{"formula": "α-PbO", "sg": "P4/nmm", "case": "sheet, 4 layers", "xc": "rev-vdW-DF2", "cleavage energy [J m⁻²]": 0.29}